First-principles data

a Si dangling bond (backed by three N) near the interface of Si3N4 on the polar faces of Al0.25Ga0.75N, 5.1 Å into the amorphous Si3N4 from interface 2, the N face, (000-1), of Al0.25Ga0.75N against Si3N4, total charge 0, reaction: Si-H + H′2 → Si-H′ + HH′ by HSE06 (remark: one path at one site in one model; not checked against measurements) → activation barrier in the forward direction 2.30 eV
AsGaIn≡As• centre near the interface of Al2O3 on As-terminated In0.5Ga0.5As(001), 1.3 Å into the In0.5Ga0.5As from interface 1, the upper As-terminated (001) face of In0.5Ga0.5As against Al2O3, total charge 0, reaction: As• + H2 → As-H + H by HSE06 (remark: one path at one site in one model; the dangling bond's spin starts on another atom; the released atom ends up bonded, not free; the reactants have a lower arrangement; not checked against measurements) → activation barrier in the forward direction 1.02 eV
a Si dangling bond (backed by two C and one N) near the interface of nitrided SiO2 on 4H-SiC(11-20), 0.6 Å into the 4H-SiC from interface 2, total charge 0, reaction: Si• + NH3 → Si-NH2 + H by r2SCAN+rVV10 (remark: one path at one site in one model; the bonds that change differ from those named; not checked against measurements) → activation barrier in the forward direction 1.70 eV, activation energy of the reverse reaction 0.57 eV, energy change of the reaction (products minus reactants) 1.14 eV
host O atom near the interface of a-HfO2 on a-In3GaZn2O8, 2.5 Å into the amorphous In3GaZn2O8 from interface 1, total charge +1, reaction: O-H → H on another O, sought towards the channel's middle by HISS (remark: one path at one site in one model; not checked against measurements) → activation barrier in the forward direction 0.32 eV, activation energy of the reverse reaction 0.87 eV, energy change of the reaction (products minus reactants) -0.55 eV
an O vacancy near the interface of amorphous Al2O3 on amorphous In3GaZn2O8, 1.3 Å into the amorphous In3GaZn2O8 from interface 1, total charge +1, reaction: H in the O vacancy → the vacancy + H on a nearby anion by HSE06 (remark: one path at one site in one model; not checked against measurements) → activation barrier in the forward direction 1.38 eV, activation energy of the reverse reaction 1.00 eV, energy change of the reaction (products minus reactants) 0.38 eV
O vacancy near the amorphous SiO2/β-Ga2O3(-201) interface, 1.0 Å into the β-Ga2O3 from interface 1, total charge +1, reaction: H in the O vacancy → the vacancy + H on a nearby anion by r²SCAN (remark: one path at one site in one model; not checked against measurements) → activation barrier in the forward direction 1.69 eV, activation energy of the reverse reaction 2.40 eV, energy change of the reaction (products minus reactants) -0.72 eV
regular Si-Si bond near the nitrided SiO2/Si(001) interface, 1.2 Å into the Si from interface 1, total charge 0, reaction: Si-Si + H2O → Si-OH + H-Si by r2SCAN+rVV10 (remark: one path at one site in one model; not checked against measurements) → activation barrier in the forward direction 2.02 eV, activation energy of the reverse reaction 1.45 eV, energy change of the reaction (products minus reactants) 0.58 eV
vacant O site near the boundary between non-crystalline HfO2 and non-crystalline SiO2, 5.5 Å into the amorphous HfO2 from interface 1, total charge 0, reaction: the O vacancy + H2 → 2 H on its cations by HISS (remark: one path at one site in one model; not checked against measurements) → activation barrier in the forward direction 0.14 eV, activation energy of the reverse reaction 2.43 eV, energy change of the reaction (products minus reactants) -2.29 eV
SiO2 on Si0.75Ge0.25(110) strained to Si, Si dangling bond (backed by three Si, a centre of the Pb family) near the interface, 0.9 Å into the Si0.75Ge0.25 from interface 1, total charge 0, reaction: Si• + HCl → Si-Cl + H by LC-ωPBE (remark: one path at one site in one model; the released atom ends up bonded, not free; not checked against measurements) → activation barrier in the forward direction 0.38 eV
near-interface Si dangling bond backed by three N, Si3N4 on the polar faces of GaN, 1.0 Å into the amorphous Si3N4 from interface 2, the N face, (000-1), of GaN against Si3N4, total charge 0, reaction: Si• + H2 → Si-H + H by HSE06 (remark: one path at one site in one model; not checked against measurements) → activation barrier in the forward direction 0.57 eV
an As dangling bond (backed by two Ga) near the interface of Al2O3 on As-terminated GaAs(001), 0.7 Å into the GaAs from interface 1, the upper As-terminated (001) face of GaAs against Al2O3, total charge 0, reaction: As• + H2 → As-H + H by HSE06 (remark: one path at one site in one model; a route with other bond changes is lower; the released atom ends up bonded, not free; not checked against measurements) → activation barrier in the forward direction 0.53 eV
a Ge dangling bond (backed by three Ge) near the interface of GeO2 on Ge(001), 0.9 Å into the Ge from interface 1, total charge 0, reaction: Ge• + HF → Ge-F + H by r²SCAN (remark: one path at one site in one model; a route with other bond changes is lower; may include a change elsewhere in the stack; not checked against measurements) → activation barrier in the forward direction 1.83 eV
near-interface oxygen vacancy in a-SiO2/a-InGaZnO4, structural model 2, 3.4 Å into the amorphous InGaZnO4 from interface 2, total charge +2, reaction: H in the O vacancy + H on a nearby anion → the vacancy + H2 by r²SCAN (remark: one path at one site in one model; not checked against measurements) → activation barrier in the forward direction 1.58 eV
vacant O site near the boundary between non-crystalline Al2O3 and non-crystalline InGa3Zn2O8, 2.0 Å into the amorphous Al2O3 from interface 1, total charge +1, reaction: H in the O vacancy → the vacancy + H on a nearby anion by HISS (remark: one path at one site in one model; not checked against measurements) → activation barrier in the forward direction 2.73 eV
an O vacancy near the interface of amorphous Al2O3 on amorphous InGaZnO4, 2.4 Å into the amorphous InGaZnO4 from interface 1, total charge 0, reaction: the O vacancy + H2 → 2 H on its cations by r²SCAN (remark: one path at one site in one model; the H2 is bound to the site; may include a change elsewhere in the stack; the start is hardly a minimum; the reactants have a lower arrangement; not checked against measurements) → activation barrier in the forward direction 0.00 eV, energy change of the reaction (products minus reactants) -1.50 eV
O vacancy near the HfO2/SiO2/Si0.75Ge0.25(001) interface (Si0.75Ge0.25 strained to Si), 0.3 Å into the Si0.75Ge0.25 from interface 1, the upper (001) face of Si0.75Ge0.25 against SiO2, total charge 0, reaction: Si-Si + H2O → Si-OH + H-Si by HISS (remark: one path at one site in one model; not checked against measurements) → activation barrier in the forward direction 3.52 eV, activation energy of the reverse reaction 1.91 eV, energy change of the reaction (products minus reactants) 1.61 eV